Simulation summary

Be6Hg2Mg3ZnTe12 [Cm]
functional: DFT (r2SCAN)
remark: doubtful
me*: 0.37 m_0

BaCu2Al3 [P6/mmm], Pd-for-Cu substitution, site fraction 1/12
functional: SevenNet-0 (machine-learned potential)
substitution energy: -1.26 eV

YB4 [P4/mbm]
functional: HSE12s
near-Fermi-level density of states (DOS, window half-width ≈ 0.4 eV): 0.093 states/eV per atom

IrRhCo2(100) slab [I-4m2], 7.2 Å thick layer
functional: hybrid DFT (HSE06)
calculated band gap: 0.00 eV